First-principles data

Calculations on an Ir atom occupying a Zn lattice site in zinc-blende ZnTe (site fraction 1/16) with MACE-MPA-0 (machine-learned potential) yield a substitutional energy of 2.15 eV.
With HSEsol, we obtain for Hf2Zr16Zn3N3 in P-1, triclinic (long dopant–dopant distance) an electronic density of states near the Fermi level (within about 0.4 eV) of 0.604 states/eV per atom.
Calculations on a sheet of WMoSSe3 in P2/m (1 layer) with rVV10 (remark: doubtful) yield an ionization potential (IP) of 5.31 eV.
Calculations on a Fe atom occupying an Ir lattice site (next to 6 Al, 4 Ir, 2 Ru and 2 Ti) in Ti2Ru3Ir3Al4 in Imm2, orthorhombic (site fraction 1/6) with r2SCAN+rVV10 yield a substitutional energy of 1.92 eV.
With PBEsol, we obtain for Zn substituting for Cu (site 2 of 2) in CoNi5Cu4 in P4/mmm (25% Zn) an a-axis lattice constant of 2.507 Å, a lattice constant c of 17.25 Å, a mean distance between the dopant and its 12 nearest neighbours of 2.501 Å and a relative change in mean atomic volume of 1.317 %.
Calculations on the (11-20) surface of VPdS2 in P-6m2 (7.7 Å film) with r2SCAN+SOC (remark: doubtful: it includes the strain energy of another functional's geometry) yield a surface energy of 1.09 J/m2.
Calculations on the (110) face of Nb2Rh3Zn in P4/mmm, tetragonal (4.1 Å thin film) with r2SCAN yield a mean nearest-neighbor separation of 2.553 Å, a separation of the film's two opposite outermost atomic planes of 2.320 Å and a smallest interatomic separation of 2.520 Å.
With r2SCAN+D3(BJ)-ATM+SOC, we obtain for a vanadium atom occupying a Mo lattice site in TiMoSi in Pnma, orthorhombic (site fraction 1/8) (remark: doubtful: it includes the strain energy of another functional's geometry) a substitutional energy of -0.41 eV.
With PBEsol, we obtain for an Ag atom occupying a Rh lattice site (11-fold site) in ScRh6P4 in P-6, hexagonal (site fraction 1/18) a substitutional energy of 1.89 eV.
With PBEsol+DMFT, we obtain for Cr substituting for V in NbVAl2 in P4/mmm (25% Cr) a maximum long-time d-shell magnetic moment in the paramagnetic phase of 2.799 Bohr magnetons and a largest instantaneous d-shell magnetic moment of 3.262 Bohr magnetons.
Calculations on neutral W on the Co site in monoclinic strontium cobalt tungstate (40-atom supercell, referenced to the pure elements) with HSE06 (remark: doubtful: it includes the strain energy of another functional's geometry) yield a formation energy E_f of 2.30 eV.
With SCAN+rVV10, we obtain for a neutral Fe-site vacancy in iron(IV) chloride in Cmmm, orthorhombic (40-atom supercell, Fe-rich conditions) (remark: doubtful: it includes the strain energy of another functional's geometry) a formation energy E_f of 4.01 eV.
With HSE06, we obtain for a (001)-oriented slab of Pd6NiAl2 (thickness ≈ 12 Å, indexed as {110} in the underlying tetragonal cell, In substituted for the outermost Al) a WF of 4.51 eV.
Calculations on an In atom occupying a Sn lattice site (site 1 of 3) in HfSn3O8 in Cm, monoclinic (site fraction 1/9) with PET-OMat-S (machine-learned potential) yield a substitutional energy of 1.60 eV.
Calculations on the (100) face of alpha-uranium disilicide (7.7 Å thin film) with PBEsol yield a WF of 3.87 eV. Experimentally, USi2 (phase not stated) has a work function of 3 eV (thermionic emission).
Calculations on a Pd atom occupying a Ni lattice site in NiSnSb in Pmn2_1, orthorhombic (site fraction 1/8) with r2SCAN+SOC yield an electronic density of states near the Fermi level (within about 0.4 eV) of 0.338 states/eV per atom.